Calculated properties

- Ba3InAs3 (space group Cmce): r²SCAN+rVV10 mean Bader basin volume (Ba) 30.3 Å³, mean Bader basin volume (In) 20.5 Å³, mean Bader basin volume (As) 42.7 Å³